Computed values

- C_Si–H complex near the interface between SiO₂ and the polar faces of 4H-SiC, interface 1 (SiO₂ on the silicon face, (0001), of 4H-SiC), 5.8 Å into the 4H-SiC: HSE06 hybrid DFT (remark: one site in one model; the passivant doesn't stay bonded at the defect; not checked against measurements) passivation energy E_pass vs. H₂ molecules at E_F = E_v + E_g/2 of 4H-SiC (exothermic if negative) 0.38 eV
- V_O with added H near the a-SiO₂/a-InGaZnO₄ interface (model 2), 2.3 Å from interface 1 on the amorphous InGaZnO₄ side: HSE06 hybrid DFT (remark: one site in one model; the defect moves or rebonds away from this site; an unsure charge correction; a lower structure may be missing; the passivant doesn't stay bonded at the defect; a nearby site is lower; a lower state of another sort isn't counted; includes a wider rearrangement of the stack; not checked against measurements) ΔE of the passivation reaction with H₂ molecules as reference, E_F = midgap of a-InGaZnO₄ (ΔE < 0 exothermic) -1.58 eV
- Zn vacancy with added 2 H near the interface of amorphous Al₂O₃ on amorphous InGaZn₄O₇, 2.4 Å from interface 1 on the amorphous InGaZn₄O₇ side: HISS (remark: one site in one model; includes a wider rearrangement of the stack; not checked against measurements) ΔE of the passivation reaction with H₂ molecules as reference, E_F = midgap of a-InGaZn₄O₇ (ΔE < 0 exothermic) -4.90 eV
- Si dangling bond (backed by three O) with added H near the interface of SiO2 on Si(001), 3.1 Å from interface 1 on the amorphous SiO₂ side: HISS (remark: one site in one model; a lower structure may be missing; the same calculation in HSE06 missed its lab check) energy of the passivation reaction with respect to free H₂ molecules, for a Fermi level at the center of the Si bandgap (negative values exothermic) -2.08 eV
- O-site N with added H close to the a-HfO₂/a-InGa₃Zn₂O₈ interface, 6.4 Å from interface 1 on the amorphous InGa₃Zn₂O₈ side: HISS (remark: one site in one model; the passivant doesn't stay bonded at the defect; not checked against measurements) ΔE of the passivation reaction with H₂ molecules as reference, E_F = midgap of a-InGa₃Zn₂O₈ (ΔE < 0 exothermic) -2.59 eV